Formula & Space group & Case & Functional & Remark & Result \\
\hline
CdPdAl$_2$ & Fm$\bar{3}$m & - & GGA-PBE & - & E$_{form}$ -0.15 eV/atom \\
AlInO3 & R3c & -4.5% uniaxial strain along [11-20], other dimensions held & MACE-MPA-0 (machine-learned potential) & without LO-TO splitting & highest phonon wavenumber at q = 0 (without LO–TO splitting) 709 cm-1 \\